Neutral Ni_Mo (next to 8 Al and 2 Cu) in Mo2CuNiAl8 [P4/mmm] (cell size N_atoms = 24) was studied in DFT-LDA, where its DOS near EF (about ±0.4 eV) equals 0.347 states/eV per atom.
Sn_Al (next to 9 Al and 3 Co) in cobalt monoaluminide [P-3m1] (dopant: Sn, 16.7%) was studied in r²SCAN, where its DOS near EF (about ±0.4 eV) equals 0.707 states/eV per atom, its spin polarization near the Fermi level equals -58.76 %, its total spin magnetic moment of the cell equals 10.42 μ_B and its maximum spin magnetic moment on a single atom equals 2.146 μ_B.
Within LAK, MgAl3 [Cmmm] (remark: doubtful) is found to have a DOS near EF (about ±0.4 eV) of 0.318 states/eV per atom.
Neutral Ge_Sn in Li2CdSnGe2 [R3m] (cell size N_atoms = 24) was studied in GGA-PBE, where its DOS near EF (about ±0.4 eV) equals 0.201 states/eV per atom.
Within RPBE, F_O in η-Zr4Pd2O (1 of 4 replaced) is found to have a DOS near EF (about ±0.4 eV) of 1.009 states/eV per atom.
Within DFT-LDA, Zr10SiAsSb6 [P-31m] is found to have a DOS near EF (about ±0.4 eV) of 0.494 states/eV per atom and a mixing energy relative to Zr5SiSb3 and Zr5AsSb3 in the P63/mcm structure of 0.272 meV atom⁻¹.
Within r²SCAN, ThNiIn [P31m] is found to have a DOS near EF (about ±0.4 eV) of 0.567 states/eV per atom.
Sc_Zr in HfZrMo4 [F-43m] (1 of 4 replaced) was studied in GGA-PBEsol, where its DOS near EF (about ±0.4 eV) equals 0.624 states/eV per atom.
Bi_Si (site 4 of 5) in Si5C3 [Pm] (1 of 20 replaced) was studied in DFT-LDA, where its DOS near EF (about ±0.4 eV) equals 0.174 states/eV per atom.
S_N in W3GaN [Pm-3m] (dopant: S, 14.3%) was studied in GGA-PBE, where its DOS near EF (about ±0.4 eV) equals 0.445 states/eV per atom.
Within GGA-PBEsol, CsCd4As3 [R-3m] is found to have a DOS near EF (about ±0.4 eV) of 0.096 states/eV per atom.
Within r²SCAN, a neutral Rh-on-Pd antisite in RhPd2 [P-3m1] (27-atom cell) is found to have a DOS near EF (about ±0.4 eV) of 1.639 states/eV per atom.
BiSbTe3 [Immm] was studied in GGA-PBE, where its DOS near EF (about ±0.4 eV) equals 0.664 states/eV per atom.
Neutral Sb_Zn in Sr3Zn4Sb4 [C2/m] (cell size N_atoms = 33) was studied in GGA-PBE, where its DOS near EF (about ±0.4 eV) equals 0.326 states/eV per atom.
As_S (site 2 of 3) in TaPtS3Se [P3m1] (1 of 12 replaced) was studied in PBE+D3(BJ), where its DOS near EF (about ±0.4 eV) equals 0.379 states/eV per atom.
Within DFT-LDA, C_N (next to 3 V and 3 Zr) in Zr2VN3 [P-3m1] (1 of 12 replaced) (remark: doubtful) is found to have a DOS near EF (about ±0.4 eV) of 0.438 states/eV per atom.